First-principles data

| crystal | functional | 200 °C forward rate constant, log10(k/s⁻¹) | 300 °C forward rate constant, log10(k/s⁻¹) | 400 °C forward rate constant, log10(k/s⁻¹) | base-10 logarithm of the per-site reverse rate constant in s⁻¹ at 300 °C and unit coverages |
|---|---|---|---|---|---|
| dissociation of adsorbed SiH3SiH2SiH2 into adsorbed SiH3SiH2 and SiH2 on the Si-terminated (112) surface of tetragonal WSi2 | harmonic transition-state theory on RPBE//rev-vdW-DF2 | 4.4 | 5.8 | 6.9 | 1.8 |